First-principles data

At the PBEsol level, S1 Sb1 Sc2 (space group No. 166) shows a lowest optical phonon frequency at Γ (imaginary shown as negative) of 166.1 1/cm.
According to r²SCAN, a (001)-oriented slab of Ta1 V5 W6 (approximately 13 Å thick, {110} in cubic notation, with titanium replacing the outermost vanadium) has an E_vac − EF of 4.9 eV.
According to r²SCAN, a (11-20) slab of Au1 Ga1 Hf4 N2 (space group No. 187) (8.0 Å thin film) has an E_vac − EF of 3.4 eV.
According to HSE06, a (10-10) film of Rb2AgRhCl6 (about 12 Å thick (on the ordered crystal's own axes), with Na for the outermost Rb) has a theoretical minimum vertical band gap of 2.968 eV.
At the r2SCAN+D3(BJ)-ATM level, a (100) slab of Al1 Pd2 Sr1 Zn1 (space group No. 119) (4.2 Å thin film) shows a D(E) averaged from about 0.2 eV below to about 0.2 eV above EF of 0.309 states/eV per atom.
At the r²SCAN level, a (110) slab of Ga4 Pt1 Y1 (space group No. 63) (8.1 Å thin film) shows an average nearest-neighbor distance ⟨dNN⟩ of 2.610 Å, a distance between the top and bottom atomic planes of the slab of 7.164 Å and a shortest nearest-neighbor distance of 2.485 Å.
According to LDA, a substitutional S impurity at the Se site (site 2 of 4) in Mo3 Se8 V1 (space group No. 25) (doped with 3.12% sulfur) has a D(E) averaged from about 0.4 eV below to about 0.4 eV above EF of 0.351 states/eV per atom.
At the PBEsol level, a substitutional Hf impurity at the Y site (site 2 of 2) in Ge1 Te2 Y3 (space group No. 12) (1 out of 18) shows a D(E) averaged from about 0.4 eV below to about 0.4 eV above EF of 0.341 states/eV per atom.
At the SevenNet-l3i5 (machine-learned potential) level, a neutral N vacancy in N6 Nb5 Zr1 (space group No. 155) (48-atom supercell, referenced to the pure elements) shows an E_f of 2.0 eV.
At the PBEsol level, a (001) film of MgZnO2 (about 12 Å thick ({110} on the underlying cubic axes), with Cu for the outermost Zn) shows an E_vac − EF of 6.0 eV.
According to PBEsol+DMFT, a (100) slab of Mn1 Rh3 Sc2 (space group No. 65) (4.4 Å thin film) has a highest long-lived on-site d-electron moment in the paramagnetic (PM) phase of 4.124 μ_B and a largest instantaneous d-shell moment m_inst of 4.200 μ_B.
According to vdW-DF3-opt2, the (001) surface of Nb2W8Mo (space group C2/m) (20.5 Å film) has a D(E) averaged from about 0.2 eV below to about 0.2 eV above EF of 0.625 states/eV per atom.
According to r²SCAN, the (001) surface of BaMoO4 (space group P21/m) (22.4 Å film) has an ionization potential of 5.9 eV.
At the PBEsol level, Ag2 Sr1 Te2 (space group No. 15) (remark: without LO-TO splitting) shows a highest Γ-point phonon frequency of 182 1/cm.
At the HISS level, Fr1 Na2 S4 Sb1 (space group No. 121) shows a theoretical energy gap of 4.0 eV.
At the PET-OMAD-S (machine-learned potential) level, a neutral Nb vacancy (site 5 of 5) in Al3 Mo1 Nb12 (space group No. 47) (32-atom supercell, referenced to the pure elements) shows an E_f of 2.4 eV.